Calculated properties

Task: estimate the r2SCAN result for IrCaSi2 (space group Cmcm, #63).
Answer: ΔE_f -0.74 eV/atom

Task: estimate the r2SCAN+rVV10 result for C7H4AgBrO3 (space group P21/c).
Answer: electron effective mass m* (in-plane) 7.8 m₀, electron effective mass m_n* (density of states) 6.9 m₀, effective density of states in the conduction band at room temperature 4.5e+20 cm^-3, energy of the next conduction band above the lowest one 0.00 eV, hole effective mass m_h* 6.4 m₀ and in-plane hole effective mass 6.3 m₀

Q: What does r2SCAN give for A15 Nb3Te?
A: The density of states at the Fermi level is 0.51 per eV per atom.

Q: What does r2SCAN give for CaNaFr2F6 (space group Fm-3m, #225)?
A: The cell volume per atom is 18.7 A^3/atom.